Calculated properties

When a Pd_Si center in β-silicon nitride (charge -3, spin 1/2, about C1 symmetry, nucleus: N with 3 Si at 1.72 to 1.77 Å, 4.73 Å from the atom with the most spin) is calculated with r2SCAN on HSE06 geometries (remark: in a test radical the isotropic part was over 25% off the all-electron value), the ¹⁴N isotropic hyperfine coupling constant is 4.90 MHz and the axial part b of the ¹⁴N hyperfine interaction (A∥ = a_iso + 2b) is 0.69 MHz.

When the (B_N–N_B) defect complex in hexagonal boron nitride (at the measured lattice, charge +1, spin 1/2, about Cs symmetry, nucleus: N with 1 N at 1.34 Å and 2 B at 1.45 to 1.54 Å, with the most spin) is calculated with PBEsol on HSE06 geometries, the ¹⁴N isotropic hyperfine coupling constant is 5.69 MHz, the axial part b of the ¹⁴N hyperfine interaction (A∥ = a_iso + 2b) is 14.4 MHz and the integrated spin magnetization in the atom's Voronoi volume is 0.263 electrons.